LAK on r2SCAN geometries gives an O atom (neighbours Ga at 1.93 Å (which has 5 O), In at 2.27 Å (5 O), In at 2.28 Å (7 O), In at 2.34 Å (6 O); H at 1.87 Å; 1.87 Å from the defect) at interstitial H (charge 0; as H on metal; nearest metals In at 2.1 Å, Ga at 2.7 Å, In at 2.8 Å, In at 3.2 Å and Ga at 3.2 Å) in amorphous In-Ga-O with In:Ga = 2:1 (remark: a learned potential made the glass; the structure isn't a minimum in HSE06; this form is never the stable one in HSE06) a l = 0 component of the spin population in the atom's PAW augmentation sphere of 0.013 electrons and a p-projected spin density integrated over the atomic PAW sphere of 0.230 electrons.